Computed values

RuB (Immm) | PBEsol | density of states within about 0.4 eV of the Fermi level 0.319 states/eV per atom
La₂Ir₃ZnGe₄ (C222), Va_La (q = 0) center, 30-atom simulation cell | HSE06 | density of states within about 0.4 eV of the Fermi level 0.407 states/eV per atom
LaRu₂SiAs (I4mm) | HSE06 | density of states within about 0.4 eV of the Fermi level 0.326 states/eV per atom
HfCo₂NiSi₅ (P3m1) | vdW-DF3-opt2 | density of states within about 0.4 eV of the Fermi level 0.384 states/eV per atom
U₂SbN₂ (P3̄m1), S_Sb center, 1 of 6 replaced | r2SCAN | density of states within about 0.4 eV of the Fermi level 0.790 states/eV per atom | spin polarisation near the Fermi level 86.45 % | net spin moment of the cell 19.64 μB | largest spin moment on one atom 1.450 μB
Ag₆Zn₆Sn (C2/m), Va_Ag (q = 0) center (site 1 of 3), 26-atom simulation cell | WC | density of states within about 0.4 eV of the Fermi level 0.298 states/eV per atom
Nb₂AlC MAX phase, Ni_Al center, 1 of 8 replaced | PBEsol | density of states within about 0.4 eV of the Fermi level 0.447 states/eV per atom
Ba₂Ag₆As₅ (I4/mmm), Va_Ag (q = 0) center (4-fold site), 26-atom simulation cell | HSE06 | density of states within about 0.4 eV of the Fermi level 0.233 states/eV per atom
HfW₂Fe₉ (R3̄m), Va_Fe (q = 0) center (6-fold site), 36-atom simulation cell | r2SCAN | density of states within about 0.4 eV of the Fermi level 0.710 states/eV per atom | spin polarisation near the Fermi level 5.77 % | net spin moment of the cell 58.3 μB | largest spin moment on one atom 2.657 μB
Mg₃Y₃AgCuZn (P6̄), Ag_Y (q = 0) center, 27-atom simulation cell | HISS | density of states within about 0.4 eV of the Fermi level 0.608 states/eV per atom
Ba₄AgZn (P4/mmm) | vdW-DF2 | density of states within about 0.4 eV of the Fermi level 1.082 states/eV per atom
Ir₂CoNiAl₄ (P4/mmm), Fe_Ni center, 1 of 4 replaced | HSEsol | density of states within about 0.4 eV of the Fermi level 0.178 states/eV per atom | spin polarisation near the Fermi level 28.25 % | net spin moment of the cell 4.116 μB | largest spin moment on one atom 1.331 μB
TaWS2Se2 (R3m) | r2SCAN+rVV10 | density of states within about 0.4 eV of the Fermi level 0.344 states/eV per atom
Co₄Ni₂Cu (P3m1) | OFR2 | density of states within about 0.4 eV of the Fermi level 0.930 states/eV per atom | spin polarisation near the Fermi level -63.69 % | largest spin moment on one atom 1.760 μB
auricupride (AuCu₃), Mg_Cu center, 1 of 24 replaced | r2SCAN (remark: doubtful) | density of states within about 0.4 eV of the Fermi level 0.291 states/eV per atom
Sc₂Co₃Ga (R3̄m) | PBEsol+SOC | density of states within about 0.4 eV of the Fermi level 1.253 states/eV per atom
Ta₃Nb₃Co₇ (R3m), W_Ta center (16-fold site), 1 of 12 replaced | HSE06 | density of states within about 0.4 eV of the Fermi level 0.666 states/eV per atom
Cr₂Ni₁₃ (P1̄), Va_Ni (q = 0) center (site 5 of 7), 30-atom simulation cell | r2SCAN+rVV10 | density of states within about 0.4 eV of the Fermi level 1.218 states/eV per atom | spin polarisation near the Fermi level -19.63 % | net spin moment of the cell 23.98 μB | largest spin moment on one atom 2.468 μB
ordered Sr₀.₅Ca₀.₅N₂ (C2), Ba_Ca center, dopant: Ba, 11.1% | r2SCAN | density of states within about 0.4 eV of the Fermi level 0.458 states/eV per atom
TaW₃MoN₅ (P3m1), W_Mo (q = 0) center, 40-atom simulation cell | r2SCAN+D3(BJ)-ATM (remark: doubtful: the cells may differ in a second way, such as a distortion that only some of them made, so their differences needn't come from the stated change) | density of states within about 0.4 eV of the Fermi level 0.416 states/eV per atom
Ca₂Pt₄GaSn₃ (P4̄m2) | HSE06 | density of states within about 0.4 eV of the Fermi level 0.394 states/eV per atom
Mg4Co (C2/c), Fe substituting for Co, 1 in 6 | HSEsol | density of states within about 0.4 eV of the Fermi level 0.325 states/eV per atom | spin polarisation near the Fermi level -10.55 % | net spin moment of the cell 9.778 μB | largest spin moment on one atom 2.781 μB
WTiC2 (P31m) | PBEsol | density of states within about 0.4 eV of the Fermi level 0.460 states/eV per atom
Zr₄PdAu (P4/mmm) | r2SCAN | density of states within about 0.4 eV of the Fermi level 0.606 states/eV per atom